Calculated properties

With TM, we obtain for Mg4La4Bi3SbO2 (Amm2) (remark: doubtful: it includes the strain energy of another functional's geometry) an energy relative to the composition-weighted average of Mg2La2Sb2O and Mg2La2Bi2O in their I4/mmm forms of 1.425 meV per atom.